Calculated properties

dielectric-dependent range-separated hybrid r²SCAN run on (O_Te–V_Te) pair, both in one Te plane, in free-standing trigonal-prismatic (2H) monolayer MoTe₂ (remark: a charge is only barely stable; such values missed their lab check) finished: transition level above valence band (+1/0) = 0.07 eV, transition level below conduction band (+1/0) = 1.83 eV, transition level relative to the vacuum level (+1/0) = -5.33 eV
r²SCAN+rVV10 run on V atom occupying the tungsten site next to adsorbed atomic hydrogen in a single 2H-WSe₂ layer in vacuum (remark: the same atoms are lower as another defect; such values missed their lab check) finished: transition level above valence band (0/-1) = 1.42 eV, transition level below conduction band (0/-1) = 0.28 eV, transition level relative to the vacuum level (0/-1) = -3.93 eV